Simulation summary

Q: What does ωB97M-V//ωB97X-D3(BJ) give for the gas-phase dissociation SnMe2I2⁻ → SnMeI2 + CH3⁻ (remark: not checked against measurements)?
A: The D(0 K) is 4.31 eV.

Q: What does ωB97M-V//ωB97X-D3(BJ) give for the gas-phase dissociation Zn(OH)(iPr-amd)⁺ → Zn(iPr-amd)⁺ + OH (iPr-amd: N,N'-diisopropylacetamidinato) (remark: not checked against measurements)?
A: The D(0 K) is 3.22 eV.

Q: What does ωB97M-V//ωB97X-D3(BJ) give for bond cleavage in gaseous CoCl(CO)⁻ yielding Co(CO)⁻ and a neutral Cl atom (remark: not checked against measurements; unsure, as CCSD(T) disagrees; spin-contaminated)?
A: The D(0 K) is 5.74 eV.

Q: What does ωB97M-V//ωB97X-D3(BJ) give for the reaction SbHCl⁺(g) → SbCl⁺(g) + H(g) (remark: not checked against measurements)?
A: The D(0 K) is 2.40 eV.

Q: What does ωB97M-V//ωB97X-D3(BJ) give for formation of the F⁺ fragment ion from gaseous TiFCl3⁺ by neutral loss of TiCl3 (remark: not checked against measurements)?
A: The D(0 K) is 11.24 eV.

Q: What does ωB97M-V//ωB97X-D3(BJ) give for the gas-phase dissociation GeF4(PMe3)⁻ (in loosely held pieces) → GeF4⁻ + PMe3 (remark: not checked against measurements)?
A: The D(0 K) is 0.35 eV.

Q: What does ωB97M-V//ωB97X-D3(BJ) give for the gas-phase dissociation MoO2HCl⁺ (rearranged) → MoO2H + Cl⁺ (remark: not checked against measurements)?
A: The D(0 K) is 8.67 eV.

Q: What does ωB97M-V//ωB97X-D3(BJ) give for the gas-phase reaction Ir(C2H4)2⁻ → Ir(C2H4)⁻ + C2H4 (remark: not checked against measurements; unsure, as CCSD(T) disagrees; a ground state's spin is unsure; spin-contaminated)?
A: The D(0 K) is 2.43 eV.